Simulation summary

We ran DFT-r2SCAN on Li₃Hg₃Nb₂O₄ (P-3m1, no. 164) and found that its mass density is 9.24 g/cm³, its formation energy with respect to competing phases is 82 meV per atom, its crystal binding energy relative to isolated atoms is 4.26 eV atom⁻¹ and its density of states at the Fermi level is 0.10 per eV per atom.
When Zr₃Pb (Cmcm, no. 63) is calculated with DFT-r2SCAN, the mass density is 8.70 g/cm³, the formation energy with respect to competing phases is 18 meV per atom, the crystal binding energy relative to isolated atoms is 5.20 eV atom⁻¹ and the density of states at the Fermi level is 0.66 per eV per atom.
When Lu4Os (I4/mmm) is calculated with DFT-PBEsol, the average volume per atom is 24 Å³ per atom.
When RbInBr₃ (R-3, no. 148) is calculated with r2SCAN+rVV10, the theoretical bandgap energy is 1.4 eV.
We ran DFT-HSE06 on Tb₃AuSnS₇ (P6₃, no. 173) (remark: 4f levels left out) and found that its theoretical minimum vertical gap between the valence and conduction bands is 2.54 eV.
When Pd₂InSb (Fm-3m, no. 225) is calculated with DFT-r2SCAN, the net magnetization is 0.0 μB per atom.
We ran DFT-r2SCAN on NaSrMoN₃ (Pna2₁, no. 33) and found that its mass density is 4.08 g/cm³ and its crystal binding energy relative to isolated atoms is 4.63 eV atom⁻¹.
We ran r2SCAN+D4 on 2H-tungsten disulfide and found that its mass density is 7.53 g/cm³ and its formation energy with respect to competing phases is -921 meV per atom. Measurements on WS2 (P63/mmc) find a density of 7.5 g/cm³ (C7).